Task: estimate the HSE06 result for tetragonal LaCoP (I41md, #109) (biaxially strained by -0.8% in the (001) plane).
Answer: volume 18.4 Å³ per atom

Task: estimate the r2SCAN result for tetragonal LaAg4 (I4/mmm, #139).
Answer: volume 21.9 Å³ per atom

Q: What does LDA give for tetragonal TiPt6Pd (P4/mmm, #123) (5 GPa)?
A: The volume is 14.4 Å³ per atom.

Task: estimate the PET-OMat-S (machine-learned potential) result for orthorhombic Cu2GeSSe2 (Cmc21, #36).
Answer: volume 21.0 Å³ per atom